DFT results

rhombohedral Ni2H (R-3m, no. 166), ε_[0001] = -0.5%, uniaxial
functional: DFT (LDA)
magnetic moment: 0.12 Bohr magnetons per atom

tetragonal CuNa2SbI6 (P4/m, no. 83)
functional: DFT-PBEsol
volume: 35.4 Å³ per atom

monoclinic In3GaAlN5 (Cm, no. 8)
functional: DFT-PBE
avg. NN distance at the N site (4 neighbors): 2.090 angstrom

ZrNBr (zirconium nitride bromide), sheet, -1% in-plane biaxial strain
functional: DFT (LDA)
VBM depth below vacuum: 6.57 eV

tetragonal LiFeAs (lithium iron arsenide) (P4/nmm, no. 129), ε_[001] = +0.5%, uniaxial
functional: LAK
density of states within about 0.2 eV of the Fermi energy: 0.501 states/eV per atom
spin polarization ratio near the Fermi energy: -8.52 %
highest spin moment of any atom: 2.427 μB

hexagonal WCrP2Cl2 (P-6m2, no. 187)
functional: rev-vdW-DF2
volume: 16.3 Å³ per atom

Sc3Ga2N5 (R-3m)
functional: WC
harmonic mean of the directional hole effective masses: 0.636 m₀

MnCo7 (P4/mmm)
functional: PET-OMat-S (machine-learned potential)
incompressibility: 119 GPa